| Crystal | Case | Functional | Remark | Result |
|---|---|---|---|---|
| hydroxylated monoclinic HfO2(-111), with 2.3 terminal OH and 2.3 bridging OH per nm² | O atom (in F4HMoO; bonded to H and Mo, and to Hf of the surface) of the adsorbed product of the step O-MoF5* + H2O → O-MoF4(OH)* + HF (earlier: MoF6 binds at O-H and loses F as HF), coverage 0.76 per nm² | PBEsol ΔSCF on r2SCAN+rVV10 geometries | its lab check passed, but had no case like this; the product may have lower forms | O 1s BE (vs. E_vac of the adsorbate-free surface, one-point calibration to experiment) 537.64 eV; binding energy offset of the oxygen 1s photoemission peak from the substrate's own peak 2.29 eV |
| isolated slab of 3 cation layers cleaved from bulk brookite TiO2 parallel to (210) | indices based on a 9.2 × 5.4 × 5.1 Å unit cell, bare surfaces | one-shot HSE06 on r2SCAN+rVV10 orbitals and geometries | not checked against measurements; the k-mesh can miss a band edge | ionisation potential averaged over the two faces 8.35 eV |
| H-covered 4H-SiC(0001) | reaction NH2(g) + H* → NH3(g) (abstraction by a radical) at a surface Si atom, 0.98 nm² cell | HSE06-D3(BJ)//r2SCAN+rVV10 with a ωB97M-V cluster correction | not checked against measurements | ΔE_ads of the pre-reaction complex (negative when bound) -0.11 eV; final-state energy with the by-product desorbed, referenced to the isolated reactants -0.77 eV; E(adsorbed products before desorption) − E(separated reactants) -0.88 eV; energy required to desorb the gaseous product 0.11 eV |
| H⁻ + La channel in DEA to gaseous LaH | - | CCSD(T)//ωB97X-D3(BJ) | not checked against measurements; includes a large, rough spin-orbit shift; spin-contaminated; an atom's spin-orbit lowering may be too small | thermochemical threshold Eth(0 K) 1.89 eV |